DFT results

- La2YNi2B2N3 (space group I4/mmm), (100) surface, 7.3 Å film: HSE06 (remark: doubtful: it includes the strain energy of another functional's geometry) surface energy 1.52 J/m2
- Zr<sub>2</sub>CuGe<sub>4</sub> (space group #63), (001) facet, 9.4 Å film: r2SCAN surface energy 1.58 J/m2
- NiTeO<sub>4</sub> (space group #74), (110) facet, 4.3 Å film: PBEsol (remark: not the ground state) surface energy 0.70 J/m2
- LaYBiTe (space group R3m), (11-20) surface, 6.7 Å film: r2SCAN surface energy 0.88 J/m2
- Sc<sub>5</sub>Co<sub>2</sub> (space group #15), (001) facet, 12.6 Å film: PBEsol surface energy 1.52 J/m2
- Ti<sub>3</sub>VC<sub>2</sub>P<sub>2</sub> (space group #156), (11-20) facet, 4.7 Å film: r2SCAN surface energy 2.47 J/m2
- silver tetrabromomercurate (Ag<sub>2</sub>HgBr<sub>4</sub>) (space group #121), (101) facet, 5.4 Å film: r²SCAN+SOC (remark: doubtful: it includes the strain energy of another functional's geometry) surface energy 0.11 J/m2
- SnGeSeTe (space group Cc), (010) surface, 12.6 Å film: PBEsol surface energy 0.28 J/m2
- V<sub>4</sub>AuC<sub>2</sub>S (space group #187), (11-20) facet, 6.0 Å film: PBEsol surface energy 2.51 J/m2
- V<sub>5</sub>W<sub>4</sub>Ru (space group #123), (101) facet, 8.9 Å film: HSE06 (remark: doubtful: it includes the strain energy of another functional's geometry) surface energy 3.72 J/m2
- InSb2Se (space group P-1), (100) surface, 8.0 Å film: LDA (remark: doubtful: it includes the strain energy of another functional's geometry) surface energy 0.52 J/m2
- rubidium hexafluorobismuthate (RbBiF<sub>6</sub>) (space group #148), (11-20) facet, 15.7 Å film: HSE06 (remark: doubtful: it includes the strain energy of another functional's geometry) surface energy 0.06 J/m2